Computed values

- amorphous indium gallium oxide with an atomic In:Ga ratio of 1:1, O atom (bonded to 1 In and 2 Ga; 3.93 Å from the defect) at an O vacancy holding one H (charge +1; as H on metal; the missing O was bonded to 1 In and 2 Ga; nearest metals Ga at 1.8 Å, Ga at 2.2 Å, In at 2.5 Å, Ga at 2.8 Å and In at 3.6 Å): r²SCAN (remark: not checked against measurements; a learned potential made the glass; without the cell's charged background, about 0.2 eV higher per unit of positive charge; with the core hole its sign may differ) O 1s XPS binding energy shift (initial-state approximation) referenced to the mean of all O sites in the defect-free film 0.16 eV, initial-state O 1s core-level binding energy shift relative to the same atom in the defect-free structure 0.07 eV
- amorphous In-Ga-Zn oxide (In:Ga:Zn = 1:3:2), O atom (bonded to 1 Ga and 2 Zn; to 2 Ga and 2 Zn without the defect; 2.68 Å from the defect) at interstitial H (charge -1; as H on metal; nearest metals Zn at 1.8 Å, In at 1.8 Å, Ga at 2.6 Å, Zn at 2.9 Å and Zn at 3.0 Å): r²SCAN (remark: not checked against measurements; a learned potential made the glass; usually not the lowest form at this charge; without the cell's charged background, about 0.2 eV higher per unit of positive charge; with the core hole its sign may differ) O 1s XPS binding energy shift (initial-state approximation) referenced to the mean of all O sites in the defect-free film -0.34 eV, initial-state O 1s core-level binding energy shift relative to the same atom in the defect-free structure -0.02 eV
- amorphous gallium zinc oxide with an atomic Ga:Zn ratio of 2:1, O atom (bonded to 2 Ga and 1 Zn; 1.91 Å from the defect) at interstitial H (charge -1; as a hydroxyl; nearest metals Ga at 2.5 Å, Ga at 2.5 Å, Zn at 2.9 Å, Ga at 3.0 Å and Ga at 3.2 Å): r²SCAN (remark: not checked against measurements; a learned potential made the glass; metals trap two of the electrons, and in HSE06 such forms are almost never as stable as charge +1; includes a lasting rearrangement of the glass; without the cell's charged background, about 0.2 eV higher per unit of positive charge; with the core hole its sign may differ) O 1s XPS binding energy shift (initial-state approximation) referenced to the mean of all O sites in the defect-free film 0.20 eV, initial-state O 1s core-level binding energy shift relative to the same atom in the defect-free structure 0.37 eV
- non-crystalline InGaZnO4, O atom (bonded to 2 Ga and 1 Zn; 2.74 Å from the defect) at interstitial H (charge -1; as a hydroxyl; nearest metals Ga at 2.2 Å, Ga at 2.5 Å, Ga at 2.7 Å, Zn at 2.8 Å and In at 3.0 Å): r²SCAN (remark: not checked against measurements; a learned potential made the glass; metals trap two of the electrons, and in HSE06 such forms are almost never as stable as charge +1; includes a lasting rearrangement of the glass; without the cell's charged background, about 0.2 eV higher per unit of positive charge; with the core hole its sign may differ) O 1s XPS binding energy shift (initial-state approximation) referenced to the mean of all O sites in the defect-free film -0.39 eV, initial-state O 1s core-level binding energy shift relative to the same atom in the defect-free structure -0.24 eV
- amorphous In-Ga-Zn oxide (In:Ga:Zn = 2:1:2), O atom (bonded to 3 In; 3.22 Å from the defect) at interstitial H (charge +1; as a hydroxyl; nearest metals Ga at 2.3 Å, Ga at 2.3 Å, Zn at 2.7 Å, In at 2.8 Å and Zn at 3.0 Å): r²SCAN (remark: not checked against measurements; a learned potential made the glass; without the cell's charged background, about 0.2 eV higher per unit of positive charge; with the core hole its sign may differ) O 1s XPS binding energy shift (initial-state approximation) referenced to the mean of all O sites in the defect-free film -0.75 eV, initial-state O 1s core-level binding energy shift relative to the same atom in the defect-free structure 0.00 eV
- amorphous In-Ga-Zn oxide (In:Ga:Zn = 5:1:6), O atom (bonded to 3 In; 3.08 Å from the defect) at an O vacancy (charge +2; the missing O was bonded to 2 In and 2 Zn; nearest metals In at 2.5 Å, Zn at 2.6 Å, Zn at 2.6 Å, Zn at 2.6 Å and In at 2.7 Å): r²SCAN (remark: not checked against measurements; a learned potential made the glass; without the cell's charged background, about 0.2 eV higher per unit of positive charge; with the core hole its sign may differ) O 1s XPS binding energy shift (initial-state approximation) referenced to the mean of all O sites in the defect-free film 0.38 eV, initial-state O 1s core-level binding energy shift relative to the same atom in the defect-free structure 0.39 eV
- amorphous indium gallium zinc oxide with an atomic ratio of In:Ga:Zn = 2:2:1, O atom (bonded to 1 In, 1 Ga and 1 Zn; 2.50 Å from the defect) at interstitial H (charge +1; as a hydroxyl; nearest metals Ga at 2.4 Å, Zn at 2.5 Å, Ga at 2.5 Å, Ga at 2.8 Å and In at 2.9 Å): r²SCAN (remark: not checked against measurements; a learned potential made the glass; includes a lasting rearrangement of the glass; without the cell's charged background, about 0.2 eV higher per unit of positive charge; with the core hole its sign may differ) O 1s XPS binding energy shift (initial-state approximation) referenced to the mean of all O sites in the defect-free film -0.80 eV, initial-state O 1s core-level binding energy shift relative to the same atom in the defect-free structure -0.26 eV
- amorphous indium gallium zinc oxide with an atomic ratio of In:Ga:Zn = 1:3:6, O atom (bonded to 1 Ga and 3 Zn; 3.69 Å from the defect) at an O vacancy holding one H (charge +1; as H on metal; the missing O was bonded to 1 Ga and 2 Zn; nearest metals Ga at 1.8 Å, Zn at 1.9 Å, Zn at 2.3 Å, Zn at 2.6 Å and Ga at 3.3 Å): r²SCAN (remark: not checked against measurements; a learned potential made the glass; without the cell's charged background, about 0.2 eV higher per unit of positive charge; with the core hole its sign may differ) O 1s XPS binding energy shift (initial-state approximation) referenced to the mean of all O sites in the defect-free film 0.03 eV, initial-state O 1s core-level binding energy shift relative to the same atom in the defect-free structure 0.20 eV
- non-crystalline In2O3, O atom (bonded to 4 In; 2.84 Å from the defect) at interstitial H (charge -1; as a hydroxyl; nearest metals In at 2.6 Å, In at 2.7 Å, In at 2.8 Å, In at 2.8 Å and In at 3.1 Å): r²SCAN (remark: not checked against measurements; a learned potential made the glass; it may ionize in a larger cell; metals trap two of the electrons, and in HSE06 such forms are almost never as stable as charge +1; includes a lasting rearrangement of the glass; without the cell's charged background, about 0.2 eV higher per unit of positive charge; with the core hole its sign may differ) O 1s XPS binding energy shift (initial-state approximation) referenced to the mean of all O sites in the defect-free film 0.53 eV, initial-state O 1s core-level binding energy shift relative to the same atom in the defect-free structure 0.29 eV
- amorphous indium gallium zinc oxide with an atomic ratio of In:Ga:Zn = 2:1:1, O atom (bonded to 3 In and 1 Zn; 3.09 Å from the defect) at interstitial H (charge +1; as a hydroxyl; nearest metals Ga at 2.3 Å, Zn at 2.5 Å, In at 2.7 Å, Ga at 2.7 Å and Zn at 2.8 Å): r²SCAN (remark: not checked against measurements; a learned potential made the glass; without the cell's charged background, about 0.2 eV higher per unit of positive charge; with the core hole its sign may differ) O 1s XPS binding energy shift (initial-state approximation) referenced to the mean of all O sites in the defect-free film 0.21 eV, initial-state O 1s core-level binding energy shift relative to the same atom in the defect-free structure 0.15 eV
- amorphous In-Ga-Zn oxide (In:Ga:Zn = 4:2:3), O atom (bonded to 4 In; 3.70 Å from the defect) at an O vacancy (charge +2; the missing O was bonded to 3 In and 1 Ga; nearest metals In at 2.0 Å, In at 2.4 Å, In at 2.7 Å, Ga at 2.9 Å and In at 3.2 Å): r²SCAN (remark: not checked against measurements; a learned potential made the glass; without the cell's charged background, about 0.2 eV higher per unit of positive charge; with the core hole its sign may differ) O 1s XPS binding energy shift (initial-state approximation) referenced to the mean of all O sites in the defect-free film 0.17 eV, initial-state O 1s core-level binding energy shift relative to the same atom in the defect-free structure 0.00 eV
- amorphous indium gallium zinc oxide with an atomic ratio of In:Ga:Zn = 10:1:1, O atom (bonded to 4 In; 2.87 Å from the defect) at an O vacancy holding one H (charge -1; as H on metal; the missing O was bonded to 3 In; nearest metals In at 2.1 Å, In at 2.2 Å, In at 2.3 Å, In at 2.6 Å and In at 3.6 Å): r²SCAN (remark: not checked against measurements; a learned potential made the glass; it may ionize in a larger cell; metals trap two of the electrons, and in HSE06 such forms are almost never as stable as charge +1; without the cell's charged background, about 0.2 eV higher per unit of positive charge; with the core hole its sign may differ) O 1s XPS binding energy shift (initial-state approximation) referenced to the mean of all O sites in the defect-free film 0.21 eV, initial-state O 1s core-level binding energy shift relative to the same atom in the defect-free structure 0.15 eV
- amorphous indium zinc oxide with an atomic In:Zn ratio of 1:1, O atom (neighbours Zn at 2.06 Å (which has 4 O), In at 2.11 Å (5 O), In at 2.13 Å (5 O), In at 2.15 Å (6 O); 2.65 Å from the defect) at an O vacancy holding one H (charge +1; as H on metal; the missing O was bonded to 3 In and 1 Zn; nearest metals Zn at 2.0 Å, In at 2.2 Å, In at 2.2 Å, In at 2.7 Å and Zn at 3.3 Å): r²SCAN (remark: not checked against measurements; a learned potential made the glass; without the cell's charged background, about 0.2 eV higher per unit of positive charge; with the core hole its sign may differ) O 1s XPS binding energy shift (initial-state approximation) referenced to the mean of all O sites in the defect-free film 0.33 eV, initial-state O 1s core-level binding energy shift relative to the same atom in the defect-free structure 0.40 eV
- amorphous indium gallium zinc oxide with an atomic ratio of In:Ga:Zn = 3:1:2, O atom (bonded to 4 In; 2.89 Å from the defect) at an O vacancy holding two H (charge +2; as one H on metal and a hydroxyl; the missing O was bonded to 2 In, 1 Ga and 1 Zn; nearest metals In at 2.0 Å, In at 2.2 Å, Ga at 2.2 Å, Zn at 2.9 Å and Ga at 3.4 Å): r²SCAN (remark: not checked against measurements; a learned potential made the glass; without the cell's charged background, about 0.2 eV higher per unit of positive charge; with the core hole its sign may differ) O 1s XPS binding energy shift (initial-state approximation) referenced to the mean of all O sites in the defect-free film 0.44 eV, initial-state O 1s core-level binding energy shift relative to the same atom in the defect-free structure 0.10 eV
- amorphous indium gallium oxide with an atomic In:Ga ratio of 3:1, O atom (bonded to 3 In; 3.48 Å from the defect) at an O vacancy (charge 0; the missing O was bonded to 2 In and 1 Ga; nearest metals Ga at 1.6 Å, In at 2.2 Å, In at 2.6 Å, Ga at 3.0 Å and In at 3.6 Å): r²SCAN (remark: not checked against measurements; a learned potential made the glass; with the core hole its sign may differ) O 1s XPS binding energy shift (initial-state approximation) referenced to the mean of all O sites in the defect-free film 0.16 eV, initial-state O 1s core-level binding energy shift relative to the same atom in the defect-free structure 0.16 eV
- non-crystalline HfO2 layer over a non-crystalline InGa3Zn2O8 underlayer, model's only O atom bonded to three Hf and one In in the amorphous HfO2 in a stack: PBEsol on HSE06 geometries (remark: atoms' shifts narrowly missed their lab check; one small model of the interface; includes this model's interface dipole) O 1s binding energy shift in the initial-state approximation, relative to the average binding energy in the interior of the amorphous InGa3Zn2O8 -0.15 eV
- amorphous In-Ga-Zn oxide (In:Ga:Zn = 3:1:1), O atom (bonded to 1 In and 3 Zn; 2.65 Å from the defect) at interstitial H (charge -1; as H on metal; nearest metals In at 1.9 Å, In at 1.9 Å, Ga at 2.7 Å, Zn at 3.0 Å and Zn at 3.0 Å): r²SCAN (remark: not checked against measurements; a learned potential made the glass; usually not the lowest form at this charge; includes a lasting rearrangement of the glass; without the cell's charged background, about 0.2 eV higher per unit of positive charge; with the core hole its sign may differ) O 1s XPS binding energy shift (initial-state approximation) referenced to the mean of all O sites in the defect-free film -0.28 eV, initial-state O 1s core-level binding energy shift relative to the same atom in the defect-free structure -0.13 eV
- amorphous Ga-Zn oxide (Ga:Zn = 1:5), O atom (bonded to 1 Ga and 2 Zn; 3.74 Å from the defect) at an O vacancy holding one H (charge +1; as H on metal; the missing O was bonded to 1 Ga and 3 Zn; nearest metals Zn at 1.5 Å, Zn at 2.1 Å, Zn at 2.1 Å, Ga at 2.4 Å and Zn at 3.4 Å): r²SCAN (remark: not checked against measurements; a learned potential made the glass; without the cell's charged background, about 0.2 eV higher per unit of positive charge; with the core hole its sign may differ) O 1s XPS binding energy shift (initial-state approximation) referenced to the mean of all O sites in the defect-free film -0.40 eV, initial-state O 1s core-level binding energy shift relative to the same atom in the defect-free structure 0.04 eV
- amorphous In-Ga oxide (In:Ga = 2:1), O atom (bonded to 3 In and 1 Ga; 2.35 Å from the defect) at an O vacancy (charge +2; the missing O was bonded to 3 In and 1 Ga; nearest metals In at 2.1 Å, Ga at 2.1 Å, In at 2.4 Å, In at 2.7 Å and Ga at 3.1 Å): r²SCAN (remark: not checked against measurements; a learned potential made the glass; without the cell's charged background, about 0.2 eV higher per unit of positive charge; with the core hole its sign may differ) O 1s XPS binding energy shift (initial-state approximation) referenced to the mean of all O sites in the defect-free film 0.52 eV, initial-state O 1s core-level binding energy shift relative to the same atom in the defect-free structure 0.61 eV
- amorphous indium gallium oxide with an atomic In:Ga ratio of 1:2, O atom (neighbours Ga at 1.85 Å (which has 4 O), In at 2.09 Å (6 O), In at 2.14 Å (5 O)), defect-free, quenched sample 1: r²SCAN (remark: not checked against measurements; a learned potential made the glass) O 1s XPS binding energy shift (initial-state approximation) referenced to the mean of all O sites in the defect-free film 0.01 eV
- amorphous indium gallium zinc oxide with an atomic ratio of In:Ga:Zn = 2:3:1, O atom (bonded to 2 Ga and 1 Zn; 2.80 Å from the defect) at an O vacancy holding one H (charge -1; as H on metal; the missing O was bonded to 1 In and 2 Ga; nearest metals Ga at 2.0 Å, In at 2.1 Å, Ga at 2.2 Å, Ga at 2.6 Å and Ga at 3.4 Å): r²SCAN (remark: not checked against measurements; a learned potential made the glass; it may ionize in a larger cell; metals trap two of the electrons, and in HSE06 such forms are almost never as stable as charge +1; without the cell's charged background, about 0.2 eV higher per unit of positive charge; with the core hole its sign may differ) O 1s XPS binding energy shift (initial-state approximation) referenced to the mean of all O sites in the defect-free film -0.30 eV, initial-state O 1s core-level binding energy shift relative to the same atom in the defect-free structure 0.05 eV
- amorphous gallium zinc oxide with an atomic Ga:Zn ratio of 1:1, O atom (bonded to 2 Ga and 1 Zn; 1.76 Å from the defect) at interstitial H (charge -1; as a hydroxyl; nearest metals Ga at 2.4 Å, Ga at 2.5 Å, Zn at 2.5 Å, Ga at 2.7 Å and Ga at 2.9 Å): r²SCAN (remark: not checked against measurements; a learned potential made the glass; metals trap two of the electrons, and in HSE06 such forms are almost never as stable as charge +1; includes a lasting rearrangement of the glass; without the cell's charged background, about 0.2 eV higher per unit of positive charge; with the core hole its sign may differ) O 1s XPS binding energy shift (initial-state approximation) referenced to the mean of all O sites in the defect-free film 0.21 eV, initial-state O 1s core-level binding energy shift relative to the same atom in the defect-free structure 0.21 eV
- amorphous indium gallium zinc oxide with an atomic ratio of In:Ga:Zn = 1:2:1, O atom (bonded to 1 In, 1 Ga and 1 Zn; 3.98 Å from the defect) at an O vacancy (charge +2; the missing O was bonded to 3 Ga; nearest metals Ga at 2.5 Å, Ga at 2.6 Å, Ga at 2.8 Å, Zn at 3.5 Å and Ga at 3.6 Å): r²SCAN (remark: not checked against measurements; a learned potential made the glass; includes a lasting rearrangement of the glass; without the cell's charged background, about 0.2 eV higher per unit of positive charge; with the core hole its sign may differ) O 1s XPS binding energy shift (initial-state approximation) referenced to the mean of all O sites in the defect-free film -0.31 eV, initial-state O 1s core-level binding energy shift relative to the same atom in the defect-free structure -0.20 eV
- amorphous indium gallium zinc oxide with an atomic ratio of In:Ga:Zn = 1:1:4, O atom (bonded to 4 Zn; 3.02 Å from the defect) at an O vacancy holding one H (charge +1; as H on metal; the missing O was bonded to 4 Zn; nearest metals Zn at 2.0 Å, Zn at 2.0 Å, Zn at 2.0 Å, Zn at 3.0 Å and Zn at 3.4 Å): r²SCAN (remark: not checked against measurements; a learned potential made the glass; without the cell's charged background, about 0.2 eV higher per unit of positive charge; with the core hole its sign may differ) O 1s XPS binding energy shift (initial-state approximation) referenced to the mean of all O sites in the defect-free film 0.20 eV, initial-state O 1s core-level binding energy shift relative to the same atom in the defect-free structure 0.09 eV